First-principles data

Compound; Symmetry; System; experiment; Method; Remark; Result
NbTaAsP; Imm2; -; -; PET-MAD-S 1.6 (machine-learned potential); without LO-TO splitting; highest phonon wavenumber at q = 0 (without LO–TO splitting) 356 cm⁻¹
sodium silver chloride (Na₃Ag₂Cl₅); C2/m; -; -; r2SCAN; doubtful: it includes the strain energy of another functional's geometry; heat of formation -1.50 eV/atom
Sb₂SSeI₂; Pmn2₁; -; -; PBE+D4; -; CBM effective mass 0.31 m_e
cesium indium sulfide (CsInS₂); I-42d; -; -; HSE06@PBE; -; calculated VBM–CBM gap 2.89 eV
zirconium trisulfide; P2₁/m; (001)-plane biaxial strain: -2%; unstrained ZrS3 (ZrSe3 type, P21/m): highest zone-centre phonon = 530 cm⁻¹ (Ag mode, S-S pair stretch, Raman); r2SCAN+D3(BJ); without LO-TO splitting; highest phonon wavenumber at q = 0 (without LO–TO splitting) 537 cm⁻¹
lithium manganese oxide (Li₄Mn₃O₆); P1; -; -; r2SCAN; -; net magnetization 0.00 μB/atom
Fe3NiB4; Imm2; -1.2% biaxial strain in the (010) plane; -; PBEsol; -; "density of states within about 0.2 eV of the Fermi energy 0.543 states/eV per atom; spin polarization P close to the Fermi level -54.05 %; largest single-site spin moment (m_max) 1.277 Bohr magnetons; strain-induced change in total energy 3.443 meV atom⁻¹; average in-plane stress (tensile positive) -5.766 GPa"
PbGeCSi; R3m; at 16 GPa; -; revPBE; -; calculated VBM–CBM gap 0.00 eV
Si₃Ge₂Sn; P3m1; uniaxially strained by +2% along [1-100]; -; PET-MAD-S 1.6 (machine-learned potential); -; volume 23.4 Å3/atom
HfSeTe; P-3m1; -; -; LDA; doubtful: it includes the strain energy of another functional's geometry; heat of formation -0.92 eV/atom
intermetallic TiMoAl₂; P4/mmm; -; -; PET-OMat-S (machine-learned potential); -; volume 15.8 Å3/atom
silicon dioxide; P2₁3; uniaxially strained by +2.4% along [110]; -; PET-OMat-S+D3(BJ) (machine-learned potential); doubtful; "strain-induced change in total energy -4.245 meV atom⁻¹; longitudinal stress in uniaxial tension (+) or compression (−) 1.828 GPa"